Calculated properties

[RPBE at r²SCAN's lattice] zinc-blende GaAs (space group F-43m), S on As's site next to a vacancy of Ga, charge -2, C3v symmetry: average S–Ga bond length (3 bonds of the defect S, 64-site supercell, single k-point) = 2.389 Å